| Formula | Space group | lab value | Method | Formation energy [eV/atom] |
|---|---|---|---|---|
| ruthenium selenide (RuSe2) | P42/mnm | RuSe2 (Pa-3): formation enthalpy -170.55 kJ/mol, or -0.5892 eV/atom | WC | -0.14 |
| Sc2PdRh | P4/mmm | - | vdW-DF-cx | -0.94 |
| La2Ru2SiGe | Imma | - | r2SCAN+SOC | -0.80 |
| Ba2HgGe | Fm-3m | - | r²SCAN | -0.64 |